DFT results

ωB97M-V/SMD//B3LYP-D4 run on intermediate in the aqueous cleavage of the Si-O bond of Si(OH)3-OC(O)CH3 (a cluster model of deposited SiO2) by water, 3 further explicit waters, in pure water, associative path; at this point: adduct finished: Si-O Wiberg bond order (bond to the leaving group) = 0.47, intrinsic atomic orbital charge on the central Si = 1.88 e, intrinsic atomic orbital charge on the leaving O = -0.66 e
ωB97M-V/SMD//B3LYP-D4 run on transition state 1 of aqueous acid hydrolysis by H3O⁺ cleaving the Si-O bond of SiF3-OSi(OH)3, modelling SiO2, 2 further explicit waters, etchant at 1 mol/L, associative path; at this point: Si-O forms finished: Si-O Wiberg bond order (bond to the leaving group) = 0.73, intrinsic atomic orbital charge on the central Si = 2.08 e, intrinsic atomic orbital charge on the leaving O = -1.02 e, Si-O Wiberg bond order (forming bond) = 0.25
ωB97M-V/SMD//B3LYP-D4 run on fourth transition state in the aqueous cleavage of the Si-O bond of Si(C(CH3)3)(OH)2-OSiH3 (a cluster model of a low-k film or a silane's monolayer) by H3PO4, 3 further explicit waters, etchant at 1 mol/L, associative path; at this point: Si-O breaks finished: Si-O Wiberg bond order (bond to the leaving group) = 0.22, intrinsic atomic orbital charge on the central Si = 1.77 e, intrinsic atomic orbital charge on the leaving O = -0.85 e
ωB97M-V/SMD//B3LYP-D4 run on first intermediate in the aqueous cleavage of the Si-O bond of Si(OSiH3)3-OSiH3 (a cluster model of SiO2) by HF with H3PO4, 3 further explicit waters, etchant at 1 mol/L, its parts already together, associative path; at this point: adduct finished: Si-O Wiberg bond order (bond to the leaving group) = 0.50, intrinsic atomic orbital charge on the central Si = 1.89 e, intrinsic atomic orbital charge on the leaving O = -0.96 e, Si-F Wiberg bond order (new bond) = 0.48
ωB97M-V/SMD//B3LYP-D4 run on the second intermediate in the aqueous cleavage of the Si-O bond of Si(OH)3-OAs(OH)2 (a cluster model of arsenic-doped oxide) by HF2⁻ with NH4⁺, 3 further explicit waters, etchant at 1 mol/L, its parts already together, associative path; at this point: adduct finished: Si-O Wiberg bond order (bond to the leaving group) = 0.43, intrinsic atomic orbital charge on the central Si = 1.91 e, intrinsic atomic orbital charge on the leaving O = -0.79 e, Si-F Wiberg bond order (new bond) = 0.51